First-principles data

When the band of the O-H stretch of weakly hydrogen-bonded OH bonded to Si (the lower in wavenumber of 2 such; one mode per cell) at the reacting site before the step O-H* + SiH2I2 → O-SiH2I* + HI on α-cristobalite SiO2(101) with 4.9 single silanols per nm² (1.6 nm² cell) is calculated with r2SCAN+rVV10 (remark: not checked against measurements), the IIR per cell (E ⊥ surface) is 18 km/mol.